Computed values

| formula | symmetry | theory | density [g/cm³] | energy above competing phases [meV/atom] |
|---|---|---|---|---|
| trigonal Zn7Mn2O9 | P31m, No. 157 | r2SCAN+U | 5.42 | 16 |